Na5PaS5 in C2/m, at 300 K
functional: DFT (r2SCAN)
median vg of heat-carrying phonons along the κ_max direction: 1.9 km s⁻¹
median phonon lifetime (heat-carrying modes, κ_max direction): 7.8 ps

W2Te3Se in Pm, absolute temperature 300 K
functional: r2SCAN+rVV10
median vg of heat-carrying phonons along the κ_max direction: 2.1 km s⁻¹
median phonon lifetime (heat-carrying modes, κ_max direction): 22 ps

copper sesquioxide in Fdd2, absolute temperature 300 K
functional: DFT (r2SCAN)
median vg of heat-carrying phonons along the κ_max direction: 2.5 km s⁻¹
median phonon lifetime (heat-carrying modes, κ_max direction): 20 ps

BaCu(SeO3)2 in C2/c, absolute temperature 300 K
functional: DFT (r2SCAN)
median group velocity of heat-carrying phonons along the direction of lowest thermal conductivity: 1.2 km s⁻¹
median phonon scattering time for heat-carrying modes in the direction of poorest heat conduction: 6.1 ps

Cu2ZrTeSeS in C2/m, absolute temperature 300 K
functional: DFT (r2SCAN)
median group velocity of heat-carrying phonons along the direction of lowest thermal conductivity: 1.1 km s⁻¹
median phonon scattering time for heat-carrying modes in the direction of poorest heat conduction: 31 ps

AgIn2PSe2 in I-4m2, absolute temperature 300 K
functional: r2SCAN+rVV10
median group velocity of heat-carrying phonons along the direction of lowest thermal conductivity: 1.2 km s⁻¹
median phonon scattering time for heat-carrying modes in the direction of poorest heat conduction: 7.6 ps

Ac3O4I in P4/mmm, at 600 K
functional: DFT (r2SCAN)
median group velocity of heat-carrying phonons along the direction of lowest thermal conductivity: 1.6 km s⁻¹
median phonon scattering time for heat-carrying modes in the direction of poorest heat conduction: 14 ps

In2Te2S in Imm2, at 600 K
functional: r2SCAN+rVV10
median vg of heat-carrying phonons along the κ_max direction: 1.3 km s⁻¹
median phonon lifetime (heat-carrying modes, κ_max direction): 8.3 ps

SnTeSe4 in P2/m, absolute temperature 300 K
functional: r2SCAN+rVV10
median group velocity of heat-carrying phonons along the direction of lowest thermal conductivity: 1.1 km s⁻¹
median phonon scattering time for heat-carrying modes in the direction of poorest heat conduction: 54 ps

AsP3 in Cm, absolute temperature 600 K
functional: r2SCAN+rVV10
median vg of heat-carrying phonons along the κ_max direction: 2.7 km s⁻¹
median phonon lifetime (heat-carrying modes, κ_max direction): 8.4 ps

calcium aluminum arsenide (Ca3AlAs3) in Pnma, absolute temperature 300 K
functional: DFT (r2SCAN)
median vg of heat-carrying phonons along the κ_max direction: 1.8 km s⁻¹
median phonon lifetime (heat-carrying modes, κ_max direction): 6.0 ps

strontium gallium aluminum selenide (SrGaAlSe4) in P4/nbm, absolute temperature 600 K
functional: r2SCAN+rVV10
median vg of heat-carrying phonons along the κ_max direction: 1.7 km s⁻¹
median phonon lifetime (heat-carrying modes, κ_max direction): 5.3 ps

zirconium disulphide in R-3m, absolute temperature 300 K
functional: r2SCAN+rVV10
median vg of heat-carrying phonons along the κ_max direction: 3.3 km s⁻¹
median phonon lifetime (heat-carrying modes, κ_max direction): 11 ps

strontium calcium zinc phosphide (SrCaZnP2) in Cmc21, absolute temperature 300 K
functional: DFT (r2SCAN)
median vg of heat-carrying phonons along the κ_max direction: 2.0 km s⁻¹
median phonon lifetime (heat-carrying modes, κ_max direction): 5.7 ps

Rb2P2S6 in Immm, absolute temperature 300 K
functional: r2SCAN+rVV10
median vg of heat-carrying phonons along the κ_max direction: 2.0 km s⁻¹
median phonon lifetime (heat-carrying modes, κ_max direction): 3.3 ps

AgCrOF4 in P-1, at 300 K
functional: r2SCAN+U
median vg of heat-carrying phonons along the κ_max direction: 2.5 km s⁻¹
median phonon lifetime (heat-carrying modes, κ_max direction): 2.2 ps

strontium gadolinium oxide (SrGd2O4) in Pnma, absolute temperature 300 K
functional: DFT (r2SCAN)
median group velocity of heat-carrying phonons along the direction of lowest thermal conductivity: 2.0 km s⁻¹
median phonon scattering time for heat-carrying modes in the direction of poorest heat conduction: 11 ps

alpha-Na2PtO3, absolute temperature 600 K
functional: DFT (r2SCAN)
median group velocity of heat-carrying phonons along the direction of lowest thermal conductivity: 1.7 km s⁻¹
median phonon scattering time for heat-carrying modes in the direction of poorest heat conduction: 7.0 ps

magnesium mercury zinc selenide (Mg2HgZn2Se5) in I-4m2, absolute temperature 300 K
functional: r2SCAN+rVV10
median vg of heat-carrying phonons along the κ_max direction: 1.5 km s⁻¹
median phonon lifetime (heat-carrying modes, κ_max direction): 7.6 ps

Ho(SeO3)Cl in Pnma, absolute temperature 300 K
functional: DFT (r2SCAN)
median group velocity of heat-carrying phonons along the direction of lowest thermal conductivity: 1.5 km s⁻¹
median phonon scattering time for heat-carrying modes in the direction of poorest heat conduction: 9.4 ps

HfP2Se6 in R3, absolute temperature 600 K
functional: r2SCAN+rVV10
median group velocity of heat-carrying phonons along the direction of lowest thermal conductivity: 1.2 km s⁻¹
median phonon scattering time for heat-carrying modes in the direction of poorest heat conduction: 23 ps

barium tellurate in P21/c, absolute temperature 300 K
functional: DFT (r2SCAN)
median group velocity of heat-carrying phonons along the direction of lowest thermal conductivity: 1.2 km s⁻¹
median phonon scattering time for heat-carrying modes in the direction of poorest heat conduction: 8.4 ps

CrPSe3S in C2/m, absolute temperature 300 K
functional: r2SCAN+rVV10
median vg of heat-carrying phonons along the κ_max direction: 1.9 km s⁻¹
median phonon lifetime (heat-carrying modes, κ_max direction): 26 ps

γ′-V2O5 in Pnma, at 300 K
functional: DFT (r2SCAN)
median vg of heat-carrying phonons along the κ_max direction: 2.3 km s⁻¹
median phonon lifetime (heat-carrying modes, κ_max direction): 2.1 ps